Computed values

Q: What does HSE06 give for Te on As's site next to a vacancy of Ga in zinc-blende GaAs (space group F-43m) (in its lowest form at each charge) (remark: it may have changed its form)?
A: The thermodynamic transition level -1/-2 above the valence band edge for -2% biaxial strain on (001), in the most stable defect orientation is 0.466 eV.

Task: estimate the HSE06 result for Sc_B in c-BAs (ground-state configuration in each charge state) (remark: a charge isn't stable at this strain; not checked against measurements).
Answer: thermodynamic transition level +1/0 above the valence band edge for -2% biaxial strain on (001), in the most stable defect orientation -0.016 eV and thermodynamic transition level +1/0 above the valence band edge for +2% biaxial strain on (001), in the most stable defect orientation -0.011 eV